{"formula": "InGaZnO₄ (amorphous, quench rate = 270 K/ps)", "case": "metal atom (of those within 4 Å) whose 1s level changes most at an O vacancy (charge +2)", "xc": "HSE06 on r²SCAN geometries", "remark": "such values missed their lab check; a learned potential made the glass; most sites include a lasting rearrangement of the glass", "size of the quadrupole coupling C_Q of ⁷¹Ga (mean over 8 sites where that is Ga) [MHz]": 36.9, "size of the quadrupole coupling C_Q of ⁷¹Ga (lowest of 8 sites where that is Ga) [MHz]": 24.3, "size of the quadrupole coupling C_Q of ⁷¹Ga (highest of 8 sites where that is Ga) [MHz]": 62.7, "scatter (1σ) of the size of the quadrupole coupling C_Q of ⁷¹Ga (over 8 sites where that is Ga) [MHz]": 12.9}